Simulation summary

compound & space group & method & remark & energy of mixing from NbN and NbC in the P63/mmc structure [meV/atom] \\
\hline
CN$_2$Nb$_3$ & #182 & SCAN & doubtful: it includes the strain energy of another functional's geometry & -13.70 \\